Simulation summary

gaseous WSCl⁻, triplet, anion of: chlorosulfidotungsten / B2GP-PLYP-D3(BJ)//ωB97X-D3(BJ) (remark: the singlet is spin-contaminated, so the true gap is probably about twice this; a ground state's spin is unsure) / relative electronic energy of the singlet (triplet = 0) 0.29 eV
gas-phase reaction AlF3(NH3) → AlF3 + NH3 / a collision-limit estimate on r2SCAN-D4//PBE0-D3(BJ) (remark: not checked against measurements) / log10 of the upper-bound first-order rate constant (s⁻¹) in the high-pressure limit at 200 °C -1.5 / log10 of the upper-bound first-order rate constant (s⁻¹) in the high-pressure limit at 300 °C 1.7 / log10 of the upper-bound first-order rate constant (s⁻¹) in the high-pressure limit at 400 °C 4.0
InGaZnO4 (amorphous, quench rate = 3 K/ps), O atom (of a hydroxyl; neighbours Zn at 2.02 Å (which has 4 O), In at 2.17 Å (5 O), In at 2.32 Å (5 O); H at 0.990 Å; 0.99 Å from the defect) at interstitial H (charge -1; as a hydroxyl; nearest metals In at 2.5 Å, Zn at 2.6 Å, In at 2.6 Å, Ga at 2.8 Å and Zn at 2.8 Å) / r²SCAN (remark: not checked against measurements; a learned potential made the glass; it may ionize in a larger cell; metals trap two of the electrons, and in HSE06 such forms are almost never as stable as charge +1; without the cell's charged background, about 0.2 eV higher per unit of positive charge; with the core hole its sign may differ) / ΔE_B(O 1s, initial state) with respect to the pristine-film O average 1.29 eV / initial-state O 1s core-level shift (CLS) from the same atom's binding energy in the pristine structure 1.77 eV
amorphous Ga-Zn oxide (Ga:Zn = 1:1), Ga atom (with a share of the trapped electrons; neighbours O at 1.82, 1.87 and 1.99 Å; nearest metal Zn at 2.62 Å; 1.5 Å from the defect) at an O vacancy holding one H (charge -1; as H on metal; the missing O was bonded to 1 Ga and 3 Zn; nearest metals Ga at 1.5 Å, Zn at 1.7 Å, Zn at 1.8 Å, Zn at 2.0 Å and Ga at 3.3 Å) / HSE06 ΔSCF on r2SCAN geometries (remark: not checked against measurements; a learned potential made the glass; metals trap two of the electrons, and in HSE06 such forms are almost never as stable as charge +1; without the cell's charged background, about 0.2 eV higher per unit of positive charge) / Ga 2p BE shift vs. mean Ga BE of the defect-free film -0.56 eV
Al at Hf's lattice site in an m-HfO2(010) stack between W(110) electrodes, 3.0 Å from the electrode's outer plane at interface 1, at a site bonded to 5 O, 9.4×10¹³ per cm² / r²SCAN (remark: one site in one model; only its sign was checked against measurements) / ΔSBH for electrons (positive = increase in effective work function) 0.06 eV
aqueous conversion of [Fe(OH)3(H2O)3] (distorted octahedral, sextet) to [Fe(OH)3(H2O)] (tetrahedral, sextet), balanced by liquid water / PBE0-D3(BJ)/SMD//B3LYP-D4 with no outer waters (remark: not checked against measurements) / ΔG°(25 °C) -24.7 kJ/mol
SiMe3(OH) adsorbed on bare Mo(110), coverage 0.89 per nm², intact / r2SCAN+rVV10 / minimum O-Mo distance between adsorbate O and surface Mo 2.23 Å / maximum adsorption-induced Si–O bond length change 0.052 Å / maximum adsorption-induced Si–C bond length change -0.014 Å / maximum adsorption-induced O–H bond length change 0.011 Å
scission of surface-bound Ru(CO)4 into surface-bound Ru(CO)3 and CO on Ru(0001) predosed with O to 7.9 atoms/nm², 1.02 nm² cell / rev-vdW-DF2 (remark: this method missed its lab check on clean surfaces' barriers) / activation energy from the adsorbed reactant 0.18 eV / transition-state energy relative to the separately adsorbed products 0.25 eV / E_TS relative to the gas-phase reactant -2.56 eV
diamond-cubic Ge (Fd-3m), interstitial F, in its lowest form at each charge / HSE06 / relaxation volume at charge +1, Fermi level at the top of the valence band 18.6 Å^3 / relaxation volume in charge state +1 with the Fermi level at the conduction band minimum 26.8 Å^3 / min. slope of formation energy vs. (001) biaxial tensile strain across orientational variants of the defect, q = +1, E_F = VBM -110 meV/% / maximum dE_f/dε over defect orientations for biaxial tensile strain in the (001) plane, q = +1, E_F at the VBM -109 meV/% / dE_f/dε for uniaxial stress ∥ [110] (ε > 0 in tension, q = +1, E_F = E_VBM, min. over orientations) -92 meV/% / max ∂E_form/∂ε for [110] uniaxial stress, tension positive, maximum taken over orientations, charge state q = +1, ε_F = VBM -15 meV/%
cubic MgO (Fm-3m, cubic), sodium dopant on a magnesium site, in its lowest form at each charge / r²SCAN (remark: not checked against measurements) / diagonal component of the isotropic elastic dipole tensor, P_11 = P_22 = P_33 (charge state -1, E_F at VBM, positive for lattice expansion) 5.5 eV
gaseous MoCl3Br2, name: dibromotrichloromolybdenum / ωB97X-D3(BJ) / highest Hirshfeld spin population among the chlorine atoms 0.07 / Hirshfeld atomic spin population of each Br 0.03
clean W(110) surface, reaction ZrCl4 → ZrCl3* + Cl* at a full inhibitor layer of butanethiol (bound by BuSH → C4H9* + S* + ½ H2; 2.7 per nm²), 1.48 nm² cell / rev-vdW-DF2//r2SCAN+rVV10 (remark: not checked against measurements; the inhibitors move aside, over an unknown barrier) / reaction energy from the separated reactants to the adsorbed products -0.77 eV
Sb(SiMe3)3 adsorbed on hydroxylated α-Al2O3(0001), with 15.3 bridging OH per nm², coverage 0.73 per nm², intact / RPBE-D3//r2SCAN+rVV10 (remark: not checked against measurements) / ΔE_ads (negative means binding) -1.05 eV
diamond cubic Si, substitutional zinc dopant paired with carbon at an interstitial site, charge -1, spin 1/2, about C2v symmetry, nucleus: Si with 1 Zn at 2.29 Å and 3 Si at 2.32 to 2.33 Å, 3.5 Å from the atom with the most spin, mean of 2 alike / HSE06 (remark: a lower, rearranged state exists; the isotropic part lacks core polarization) / Si-29 contact hyperfine constant -57.8 MHz / anisotropic part b of the silicon-29 hyperfine interaction (where A∥ = a + 2b) -4.33 MHz
two-atom system of uncharged H and Nb in free space, lowest electronic state found, relative to the separate atoms / scalar-relativistic LDA (remark: not checked against measurements) / interaction energy at a separation of 0.05 Å 7833.0 eV / interaction energy at a separation of 0.07 Å 4904.5 eV / interaction energy at a separation of 0.1 Å 2873.8 eV / interaction energy at a separation of 0.125 Å 1996.4 eV / interaction energy at a separation of 0.15 Å 1449.4 eV / interaction energy at a separation of 0.2 Å 841.9 eV
single Ni_Si defect 0.6 Å beneath the Si-terminated (111) surface of C54-TiSi2, axes a < b < c, Ni relaxes off the site / r2SCAN+rVV10 on rescaled rev-vdW-DF2 geometries (remark: the same calculation in rev-vdW-DF2 missed its lab check on pure metals; the clean surface is partly reconstructed) / substitution energy relative to bulk Si and ferromagnetic bulk Ni 0.30 eV / energy of segregation from the corresponding site 4.4 Å deep to this site (negative if favorable) -0.41 eV
neutral complex [IrCl3(H2O)3] in water, octahedral, singlet / B3LYP-D4/C-PCM with 12 explicit outer waters / average first-shell Ir–Cl distance 2.388 Å / ⟨r(Ir–OH2)⟩ 2.090 Å / hydrogen-bond number N_HB (donor: solute, acceptor: outer waters) 6 / no. of H-bonds accepted from outer H₂O 7
amorphous In-Ga mixed oxide with a molar In-to-Ga ratio of 3:1, O atom (bonded to 3 In and 1 Ga; 3.91 Å from the defect) at an O vacancy (charge +2; the missing O was bonded to 4 In and 1 Ga; nearest metals Ga at 2.2 Å, In at 2.2 Å, In at 2.4 Å, In at 2.5 Å and In at 2.6 Å) / HSE06 on r2SCAN geometries (remark: such values missed their lab check; a learned potential made the glass; includes a lasting rearrangement of the glass; the sign means little, as η is near 1) / ¹⁷O quadrupole coupling constant (C_Q) 3.34 MHz
1e⁻/1H⁺ reduction of [VOCl(OH)(H2O)3]⁺(aq) to [VOCl(H2O)4]⁺(aq) / PBE0-D3(BJ)/SMD//B3LYP-D4 with 12 explicit outer waters (remark: the method's mean absolute error on like measurements is 0.19 V) / E° vs SHE 1.40 V
gas-phase dissociative ionization e⁻ + GeMe3Br → GeMe3⁺ + Br + 2 e⁻ / B2GP-PLYP-D3(BJ)//ωB97X-D3(BJ) (remark: not checked against measurements) / thermodynamic threshold energy at 0 K 10.14 eV
La3Sn4 (Cmcm), r2SCAN structure, axes a < b < c / HSE06 / ballistic-limit conductance per cross-sectional area, current crossing the (001) plane 0.224 ×10¹⁵ S/m² / ballistic-limit conductance per cross-sectional area, current crossing the (100) plane 0.214 ×10¹⁵ S/m² / ballistic-limit conductance per cross-sectional area, current crossing the (010) plane 0.163 ×10¹⁵ S/m² / ballistic-limit conductance per cross-sectional area, current crossing the (110) plane 0.211 ×10¹⁵ S/m² / ballistic-limit conductance per cross-sectional area, current crossing the (101) plane 0.216 ×10¹⁵ S/m² / ballistic-limit conductance per cross-sectional area, current crossing the (011) plane 0.179 ×10¹⁵ S/m²
gaseous Rh(Me-amd)(CO)2, name: dicarbonyl(N,N'-dimethylacetamidinato)rhodium / ωB97M-V without VV10//ωB97X-D3(BJ) (remark: not checked against measurements) / rotationally averaged electronic polarisability in the static limit 19.4 Å^3
the gas-phase reaction AlH2(iPr-amd) → AlH(iPr-amd) + H, iPr-amd: N,N'-diisopropylacetamidinate / rev-vdW-DF2//PBE0-D3(BJ) (remark: not checked against measurements) / molar enthalpy of reaction at 298 K 355.3 kJ/mol
Al2O3 on InAs(001) (In-term.), Al atom (bonded to 6 O at 1.82 to 2.11 Å; 3.4 Å into the amorphous Al2O3 from the interface) in a stack / HSE06 (remark: one small model of the interface) / IAO-derived net atomic charge q(Al) in the ground state 1.29 e
cubic NiAl (Pm-3m, cubic), (5 5 -1) surface plane, unreconstructed, vicinal to (110), lowest-energy edge termination in PBEsol at midway chemical potentials, whose least coordinated atom is Al with 7 neighbours, with 0.5 more Al atoms per period than the crystal and its terraces would have / RPBE on rescaled PBEsol geometries (remark: not checked against measurements) / workfunction 4.52 eV
monocation [In(H2PO4)2(H2O)4]⁺ in water solution, octahedral, singlet, ligand bound by 2 phosphoryl O, protonated at phosphoryl O ×4; ligand, in any protonation state: phosphate / ωB97M-V/SMD//B3LYP-D4 with no outer waters / partial charge on In from IAO population analysis 1.64 e / IAO fragment charge averaged over the H2PO4 ligands -0.60 e / average IAO charge per water ligand 0.14 e / highest IAO charge on any H atom 0.443 e
wurtzite GaN, fluorine at an interstitial site paired with hydrogen at an interstitial site, charge 0, atom: F with 3 Ga at 1.94 to 2.15 Å and 5 N at 2.31 to 2.43 Å, part of the defect / HSE06 ΔSCF on r2SCAN geometries (remark: such values missed their lab check, which had only other elements) / F 1s XPS chemical shift vs. F on the N site (q = +2) -3.09 eV
cristobalite-like GeSe2 (I-42d, tetragonal), gadolinium dopant on a germanium site / r2SCAN+rVV10 with HSE06 band edges (remark: this method missed its lab check) / maximum stable charge state, q_max 1 e / lowest value of q among the stable charge states -1 e
gaseous AlMe2(OiPr)⁻, doublet, anion of: isopropoxodimethylaluminium (DMAI) / ωB97X-D3(BJ) (remark: the ion is at best metastable) / zero-point energy 4.580 eV
Ta(NH2)Cl* + HCl* formation from Ta(HCl)(NH2)Cl* on the (10-11) plane of ε-TaN with a terminating N layer / harmonic transition-state theory on optB88-vdW//rev-vdW-DF2 (remark: the same calculation in rev-vdW-DF2 missed its lab check on barriers; a reactant or product has no intact minimum; further bonds break past the saddle) / log₁₀ of the forward rate constant k_f (s⁻¹) at 200 °C 7.1 / log₁₀ of the forward rate constant k_f (s⁻¹) at 300 °C 8.0 / log₁₀ of the forward rate constant k_f (s⁻¹) at 400 °C 8.7
surface step Ir(CF3C(O)CC(CF3)O)(CO)2* → Ir(CO)2* + CF3C(O)CC(CF3)O* on the Ir(211) surface / harmonic transition-state theory on rev-vdW-DF2 (remark: this method missed its lab check on barriers) / log₁₀ of the forward rate constant k_f (s⁻¹) at 200 °C 11.0 / log₁₀ of the forward rate constant k_f (s⁻¹) at 300 °C 11.3 / log₁₀ of the forward rate constant k_f (s⁻¹) at 400 °C 11.5 / log10 of the reverse rate constant in s⁻¹ at 300 °C, per site at unit coverages 3.1
Zn in place of one Si atom in the top plane of the Si-terminated MnP-type RhSi(011) surface, axes b < a < c / BEEF-vdW on rescaled rev-vdW-DF2 geometries (remark: the same calculation in rev-vdW-DF2 missed its lab check on pure metals) / energy to replace one silicon atom with zinc using the elemental solids as reservoirs 0.62 eV / energy of segregation from the corresponding site 4.2 Å deep to this site (negative if favorable) -0.81 eV